An ordered monolayer of the carboxylic acid C7H6O2 (R-COOH → RCOO* + ½ H2, R = phenyl) on pristine (001) surface of β-Mo₂N (molecules packed at 3.69 per nm², 2 to a cell) was studied in rev-vdW-DF2 (remark: this kind of calculation missed its lab check; r2SCAN+rVV10's magnetism here may be an artefact; such tilts were far too large), where its mean tilt of the tails from the surface normal equals 7.5 degrees.